Simulation summary

Crystal	Symmetry	Theory	Theoretical band gap [eV]
RbPt2S3	R-3m	r2SCANh	2.12
tantalum vanadium silicide TaV2Si6	#21	r2SCAN+SOC	0.00